DFT results

r2SCAN run on tetragonal Ga3VZr4 (space group I4/mcm) finished: occupation n_4p per Ga atom = 2.5, barycentre of the filled part of the Ga 4p band referenced to the Fermi energy = -2.10 eV
r2SCAN run on Ba2Au6GaSi (space group Fm-3m) finished: occupation n_5p per Ba atom = 6.0, barycentre of the filled part of the Ba 5p band referenced to the Fermi energy = -14.17 eV, occupation n_5d per Au atom = 9.8, barycentre of the filled part of the Au 5d band referenced to the Fermi energy = -4.66 eV, occupation n_4s per Ga atom = 1.3, barycentre of the filled part of the Ga 4s band referenced to the Fermi energy = -7.40 eV
r2SCAN+rVV10 run on K4Pa3UTe8 (space group R-3m) finished: occupation n_5f per U atom = 3.1, barycentre of the filled part of the U 5f band referenced to the Fermi energy = -0.93 eV, occupation n_5s per Te atom = 1.7, barycentre of the filled part of the Te 5s band referenced to the Fermi energy = -11.63 eV, occupation n_5p per Te atom = 4.6, barycentre of the filled part of the Te 5p band referenced to the Fermi energy = -3.28 eV
r2SCAN run on orthorhombic HfSrO3 (space group Cmcm) finished: occupation n_5d per Hf atom = 1.8, centroid of the occupied Hf 5d PDOS (E_VBM = 0) = -2.74 eV, occupation n_2p per O atom = 5.1, centroid of the occupied O 2p PDOS (E_VBM = 0) = -1.68 eV